crystal; space group; system; functional; result
hR24-WB3; R-3m; -; RPA@r²SCAN; ΔEf -0.28 eV atom⁻¹
Ni₄PdMn; #216; ferromagnetic alignment; LDA; "DOS near EF (about ±0.4 eV) 1.467 states/eV per atom; largest on-site spin moment 3.439 μB"